crystal  system  theory  remark  result
slab model of the tetragonal HfO2 (110) surface (P42/nmc, free-standing, 6 cation layers)  indexed with a = 3.6 Å, b = 3.6 Å, c = 5.2 Å, coverage of 1 NH3 per 26 Å² on each surface  one-shot HSE06 on r2SCAN+rVV10 orbitals and geometries  not checked against measurements; it may have no barrier to the lower form; sensitive to the arrangement of H; only metastable; the k-mesh can miss a band edge  electron affinity (from the bulk band edge, mean of both faces) 1.11 eV
a free-standing (010) film of 4 cation layers cut from polar orthorhombic (Pca21) Hf0.5Zr0.5O2  polar axis c, Hf and Zr in alternate planes, with 2 H2O taken up on each face per 27 Å² cell  HSE06 on r2SCAN+rVV10 geometries  not checked against measurements; sensitive to the arrangement of H; the k-mesh can miss a band edge  electron affinity (from the bulk band edge, mean of both faces) 2.30 eV
freestanding (111)-oriented brookite (Pbca) TiO2 film 4 cation layers thick  indexed with a = 9.2 Å, b = 5.4 Å, c = 5.1 Å, coverage of 7 H2O per 74 Å² on each surface  one-shot HSE06 on r2SCAN+rVV10 orbitals and geometries  not checked against measurements; some molecules are loosely bound and turn easily; sensitive to the arrangement of H; one-shot gaps come out too wide in this compound; the k-mesh can miss a band edge  electron affinity (from the bulk band edge, mean of both faces) 3.40 eV
isolated slab with 8 metal-atom layers built from bulk ferroelectric Pca21 ZrO2 in the (110) orientation  substitutions of 2 N for 3 O on both sides, 1 per 37 Å² cell on each, polar c-axis  r2SCAN+rVV10  not checked against measurements; the k-mesh can miss a band edge  electron affinity (mean of both faces) 1.34 eV; calculated band gap (counting any surface states) 3.87 eV
free-standing (0001) film of 4 cation layers cut from hexagonal (P-3m1) La2O3  each face carrying 2 additional O as peroxide per 53 Å² cell, 2 × 2 lateral supercell, indexing cell 3.9 × 3.9 × 6.1 Å  r2SCAN+rVV10  not checked against measurements; the k-mesh can miss a band edge  electron affinity (from the bulk band edge, mean of both faces) 1.26 eV